Simulation summary

Mg₂C₃ (#12) was studied in hybrid DFT (HSE06), where its theoretical largest gap near E_F equals 2.356 eV and its theoretical electronic gap between occupied and empty levels equals 2.356 eV.